crystal, system, theory, remark, result
Mn at the coincidence interface of Mo(110) with O-terminated α-quartz SiO2(0001), "most stable site, one solute atom per 1.19 nm², matched at 17:6 surface cells, rotated by 4.7°, SiO2 strained by -0.9% and -4.3%", r2SCAN, "an idealized interface, with no sites tried inside the SiO2; the partner has distorted", closest Mn-O separation at the solute atom 2.02 angstrom; closest Mn-Mo separation at the solute atom 2.65 angstrom; Bader charge of the Mn solute 0.54 e; Hirshfeld magnetic moment of the Mn solute 3.65 Bohr magnetons; Voronoi cell volume of the Mn solute 15.2 Å³
baddeleyite-type HfO2, "V_Hf-mediated Ti_Hf diffusion, path: the lowest for long-range travel along one line, charge -4", HSE06, a rival form or path lies close; not checked against measurements, "activation volume for migration (positive when the barrier increases with pressure) 3.4 Å³; biaxial strain sensitivity of the activation energy for migration, (001) plane, tension positive -137 meV/%; dE_m/dε (uniaxial stress ∥ [100], tensile ε > 0) -31 meV/%"
HF2⁻-induced rupture of the Ge–Ge bond in the model germanium cluster Ge(GeH3)(OH)2-GeH3 in water with NH4⁺ present, "3 additional explicit water molecules, 1 M preassociated etchant, alternative associative pathway, not the lowest path found", r2SCAN-D4/SMD//B3LYP-D4, this method missed its lab check; ωB97M-V's barriers for Ge and SiGe are far above those from measured etch rates, Gibbs free energy barrier at 25 °C (largest rise from the reactants or any preceding minimum) 115.7 kJ/mol
amorphous In-Zn-O with In:Zn = 1:3, "O atom (neighbours Zn at 1.90 Å (which has 4 O), Zn at 1.93 Å (4 O), In at 2.08 Å (5 O); 2.77 Å from the defect) at an O vacancy holding two H (charge 0; as two H on metals; the missing O was bonded to 1 In and 3 Zn; nearest metals Zn at 1.9 Å, Zn at 2.1 Å, Zn at 2.2 Å, In at 2.3 Å and Zn at 3.0 Å)", r2SCAN, not checked against measurements; a learned potential made the glass; with the core hole its sign may differ, "initial-state O 1s core-level shift (CLS) from the mean O binding energy in the defect-free film -0.33 eV; ΔEB(O 1s, initial state) with respect to the same site in the defect-free cell 0.20 eV"
amorphous Si3N4 with 4.3×10¹⁴ cm⁻² NH2 and 4.3×10¹⁴ cm⁻² NH, "reaction N-H* + MoO2Cl2 → N-MoO2Cl* + HCl at a full inhibitor layer of acetic acid (bound by AcOH + NH2* → C2H3O2* + NH3; 4.3 per nm²), less one molecule per cell,, cell footprint 1.16 nm²", r2SCAN+rVV10, one patch of a glass that a learned potential made; the slab has a lower form, d(Mo–N) of the reacting pair at the TS 2.01 angstrom; d(N–H) of the reacting pair at the TS 1.53 angstrom; d(Mo–Cl) of the reacting pair at the TS 3.12 angstrom; d(H–Cl) of the reacting pair at the TS 1.42 angstrom
amorphous oxide with a metal composition of In:Ga:Zn = 2:1:2, "O atom (neighbours Ga at 2.01 Å (which has 6 O), In at 2.17 Å (6 O), Zn at 2.22 Å (5 O), In at 2.26 Å (5 O)), non-defective cell, melt-quench realization 4, spectrum broadened by 1 eV, photon energies calibrated using the experimental ZnO peak", LAK with a full core hole on r2SCAN geometries, not checked against measurements; a learned potential made the glass, oxygen K-edge photoabsorption cross section at peak 1 of 2 0.99 Mb; cross section at the 2nd of 2 maxima in the O K-edge NEXAFS 0.80 Mb
rock salt Al0.67Sc0.33N with Zn on 18.8% of the cation sites and compensating vacancies on 6.25% of the N sites, "stress-free, one quasi-random Al23Sc16Zn9N45 cell", r2SCAN, not checked against measurements, lattice constant a 4.277 angstrom
amorphous Ga-Zn-O with Ga:Zn = 1:5, "O atom (bonded to 2 Ga and 2 Zn at 1.84 to 2.13 Å), defect-free quenched configuration #1", LAK on r2SCAN geometries, such values missed their lab check; a learned potential made the glass, electric quadrupole coupling constant C_Q of the O-17 nucleus 0.68 MHz
the gas-phase ion-pair formation e⁻ + RhFCl2 → RhCl2⁺ + F⁻ + e⁻, -, ωB97M-V//ωB97X-D3(BJ), not checked against measurements; a ground state's spin is unsure, thermochemical onset at 0 K 9.73 eV
bare Mo(110) slab, "C atom (bonded to 2 H and 2 C; one of 2 alike) of intact adsorbed Ru(EtCp)2, at a coverage of 0.89/nm²", r2SCAN ΔSCF on r2SCAN+rVV10 geometries, "its lab check passed, but had no case like this; partly dissociated, with a bond stretched by over 18%", C 1s core-level binding energy relative to EF (calibrated against one experimental peak) 285.51 eV
wurtzite GaN with 8.33% La on the cation sublattice, "(0001) film, εxx = εyy = -2%, single SQS cell (Ga44La4N48)", LDA, not checked against measurements, kt² 1.3 %
amorphous SiO2 surface bearing 4.1 OH groups per nm², "tricarbonyl(trimethylenemethane)ruthenium adsorbed on a full inhibitor layer of (3-aminopropyl)triethoxysilane (bound by APTES + H* → SiC7H18NO2* + C2H6O; 1.4 per nm²), less one molecule per cell,, cell footprint 1.45 nm²", transition-state theory on ωB97M-V//r2SCAN+rVV10, not checked against measurements; one patch of a glass that a learned potential made; the slab has a lower form; with estimated vibrations, Arrhenius Ea for molecular desorption at 250 °C 0.69 eV; log10 of the molecular desorption rate constant in s⁻¹ at 150 °C 9.4; log10 of the molecular desorption rate constant in s⁻¹ at 250 °C 10.9; log10 of the molecular desorption rate constant in s⁻¹ at 350 °C 12.0
hydroxylated bixbyite In2O3(111) (3.4 bridging OH nm⁻²), "reaction O-H* + HfCl4 → O-HfCl3* + HCl (first ligand exchange), cell cross-section 1.78 nm² parallel to the surface", RPBE//r2SCAN+rVV10, not checked against measurements, "E_ads before reaction (negative = bound) -0.54 eV; reaction energy at the most stable site found, from separated reactants to separated products -0.22 eV"
amorphous oxide with a metal composition of In:Ga:Zn = 1:1:4, "O atom (bonded to 1 Ga and 2 Zn; 3.93 Å from the defect) at an O vacancy (charge 0; the missing O was bonded to 4 Zn; nearest metals Zn at 1.7 Å, Zn at 1.9 Å, Zn at 1.9 Å, Zn at 3.0 Å and In at 3.4 Å)", r2SCAN, not checked against measurements; a learned potential made the glass; with the core hole its sign may differ, "initial-state O 1s core-level shift (CLS) from the mean O binding energy in the defect-free film 0.07 eV; ΔEB(O 1s, initial state) with respect to the same site in the defect-free cell 0.10 eV"
amorphous MoO3 with 4.1 OH per nm² (a model of molybdenum's native oxide), "methoxo(methyl)bis(methylcyclopentadienyl)hafnium adsorbed, 1.46 nm² cell", transition-state theory on optB88-vdW//r2SCAN+rVV10, "not checked against measurements; a lower, reacted state exists; an electron probably moves on adsorption; one patch of a glass that a learned potential made", Arrhenius Ea for molecular desorption at 250 °C 1.25 eV; log10 of the molecular desorption rate constant in s⁻¹ at 150 °C 4.2; log10 of the molecular desorption rate constant in s⁻¹ at 250 °C 7.1; log10 of the molecular desorption rate constant in s⁻¹ at 350 °C 9.0; log10 of the molecular desorption rate constant in s⁻¹ at 450 °C 10.4
elementary step WF6* + SiCl3* → WF5* + SiCl3F* on Si-terminated tetragonal WSi2(112), -, RPBE//rev-vdW-DF2, a much lower path may exist; further bonds break past the saddle, activation energy relative to the separately adsorbed reactants 1.94 eV